DFT results

DFT-r2SCAN run on amorphous mixed oxide of indium, gallium and zinc in the atomic proportions 4:2:3, In atom (with a share of the trapped electrons; neighbours O at 2.04, 2.13, 2.21 and 2.25 Å; nearest metal In at 2.81 Å; 2.24 Å from the defect) at an O vacancy (charge 0; the missing O was bonded to 4 In; nearest metals In at 2.2 Å, In at 2.2 Å, In at 2.4 Å, In at 2.4 Å and In at 3.1 Å) (remark: not checked against measurements; a learned potential made the glass; with the core hole its sign may differ) finished: In 1s binding energy shift in the initial-state approximation, relative to the In mean in the pristine film = 0.25 eV, initial-state In 1s core-level binding energy shift relative to the same atom in the defect-free structure = 0.49 eV
DFT-r2SCAN run on amorphous In-Ga-O with In:Ga = 1:1, In atom (bonded to 5 O; 2.94 Å from the defect) at interstitial H (charge -1; as a hydroxyl; nearest metals Ga at 2.4 Å, Ga at 2.4 Å, Ga at 2.6 Å, In at 2.9 Å and In at 3.1 Å) (remark: not checked against measurements; a learned potential made the glass; it may ionize in a larger cell; metals trap two of the electrons, and in HSE06 such forms are almost never as stable as charge +1; includes a lasting rearrangement of the glass; without the cell's charged background, about 0.2 eV higher per unit of positive charge; with the core hole its sign may differ) finished: In 1s binding energy shift in the initial-state approximation, relative to the In mean in the pristine film = 0.41 eV, initial-state In 1s core-level binding energy shift relative to the same atom in the defect-free structure = 0.22 eV
DFT-r2SCAN run on amorphous In₂O₃, In atom (bonded to 5 O and 1 H; to 5 O without the defect; 2.21 Å from the defect) at an O vacancy holding one H (charge +1; as H on metal; the missing O was bonded to 4 In; nearest metals In at 2.0 Å, In at 2.5 Å, In at 2.6 Å, In at 3.0 Å and In at 3.7 Å) (remark: not checked against measurements; a learned potential made the glass; without the cell's charged background, about 0.2 eV higher per unit of positive charge; with the core hole its sign may differ) finished: In 1s binding energy shift in the initial-state approximation, relative to the In mean in the pristine film = 0.19 eV, initial-state In 1s core-level binding energy shift relative to the same atom in the defect-free structure = 0.04 eV
DFT-r2SCAN run on amorphous mixed oxide of indium, gallium and zinc in the atomic proportions 2:1:3, In atom (bonded to 6 O; 2.74 Å from the defect) (the higher in shift of 2 such) at interstitial H (charge -1; as a hydroxyl; nearest metals Zn at 2.4 Å, Ga at 2.5 Å, In at 2.7 Å, In at 2.7 Å and In at 2.7 Å) (remark: not checked against measurements; a learned potential made the glass; metals trap two of the electrons, and in HSE06 such forms are almost never as stable as charge +1; includes a lasting rearrangement of the glass; without the cell's charged background, about 0.2 eV higher per unit of positive charge; with the core hole its sign may differ) finished: In 1s binding energy shift in the initial-state approximation, relative to the In mean in the pristine film = 0.09 eV, initial-state In 1s core-level binding energy shift relative to the same atom in the defect-free structure = -0.11 eV